{"compound": "monoclinic MgOs2O6", "space_group": "C2/m", "method": "r²SCAN", "enthalpy of formation [eV atom⁻¹]": -1.52}